Computed values

DFT-r2SCAN predicts that Dy3S2Cl5 (space group Pnma) has a shear modulus of 19.8 GPa, a Young's modulus of 53.1 GPa, a Poisson ratio of 0.34, a density of 5.19 g/cm³, a hydrostatic bulk modulus of 53.2 GPa and a universal anisotropy index of 3.4.